Calculated properties

With rev-vdW-DF2, we obtain for a 4-atom In cluster on β-Si3N4(10-10) with 4.5 NH2 and 4.5 NH per nm² (lowest form found, unreacted with the surface) (remark: the same calculation in r2SCAN+rVV10 missed its lab check) a cluster binding energy per atom vs. separated adatoms on the surface (positive = bound) of 0.85 eV, an average energy per atom needed to remove all atoms of the cluster from the surface to vacuum as free atoms of 1.64 eV and a fragmentation energy, N → 2 + 2 atoms, both fragments adsorbed of 1.93 eV.
Calculations on Re_2 on clean Si(100)-p(2×2) with buckled dimers (lowest form found, including any reaction with the surface) with r2SCAN+rVV10 (remark: this method missed its lab check; an atom lies within the surface; the lowest form lies wholly beneath the top layer; it reacts with the surface, and a lower structure may well be missing) yield a cluster binding energy per atom vs. separated adatoms on the surface (positive = bound) of -1.12 eV, an excess energy per atom relative to the bulk metal of 1.22 eV and an average energy per atom needed to remove all atoms of the cluster from the surface to vacuum as free atoms of 6.74 eV.